Simulation summary

Formula, Space group, Case, Method, Remark, Result
In₅Ga₂P₂As₅, Cm, "lead substituting for indium (PbIn) (site 1 of 5), 1-in-20 replacement", LDA, -, calculated HOMO-LUMO energy gap ΔEHL 0.000 eV
inverse perovskite Ti₃InN, -, "calcium substituting for indium (CaIn), 1-in-8 replacement", MS0, "doubtful: the moment doesn't fit the electron count, so bands are partly filled on this k-mesh", calculated HOMO-LUMO energy gap ΔEHL 0.000 eV
rhombohedral SrUO₄, -, "nitrogen substituting for oxygen (NO) (10-fold site), 1-in-16 replacement", HSE06, -, calculated HOMO-LUMO energy gap ΔEHL 1.788 eV; total spin moment ms of the cell 1 μB; maximum local spin moment 0.723 μB
K4H4Se2Mo5O23, C2, "F substituting for O (site 1 of 24), 1 in 46", HSE06, -, calculated HOMO-LUMO energy gap ΔEHL 2.341 eV; total spin moment ms of the cell 1 μB; maximum local spin moment 0.498 μB
CaMnF5, C2/c, "Sn substituting for Mn, 1 in 4", HISS, not the ground state, calculated HOMO-LUMO energy gap ΔEHL 0.000 eV; total spin moment ms of the cell 13 μB; maximum local spin moment 3.931 μB
CuIn₂AsSe₂, I4̄m2, "antimony substituting for selenium (SbSe), 1-in-10 replacement", PBEsol, -, calculated HOMO-LUMO energy gap ΔEHL 0.000 eV
CaAl₂S₂Se₂, Cccm, "neutral aluminum vacancy (VAl), 56-site supercell", GW (G₀W₀@r2SCAN), -, calculated HOMO-LUMO energy gap ΔEHL 1.423 eV
ordered Hg₀.₆Zn₀.₄Te, F222, "iodine substituting for tellurium (ITe) (site 2 of 3), 1-in-15 replacement", LDA, -, calculated HOMO-LUMO energy gap ΔEHL 0.000 eV
B4PAs2Sb, R3m, "C substituting for B (next to 4 As), 1 in 16", r2SCAN+rVV10, -, calculated HOMO-LUMO energy gap ΔEHL 0.000 eV
CuGe₂As₃, Cc, "aluminum substituting for germanium (AlGe) (site 1 of 2), 1-in-12 replacement", r2SCAN, -, calculated HOMO-LUMO energy gap ΔEHL 0.000 eV
gamma-Sr₂GeSe₄, -, "chlorine substituting for selenium (ClSe) (3-fold site), 1-in-16 replacement", PBEsol, -, calculated HOMO-LUMO energy gap ΔEHL 0.242 eV
CaMo₆Te₆, P6̄, "neutral interstitial molybdenum (Moᵢ), 26-site supercell", PBEsol, "doubtful: the moment doesn't fit the electron count, so bands are partly filled on this k-mesh", calculated HOMO-LUMO energy gap ΔEHL 0.000 eV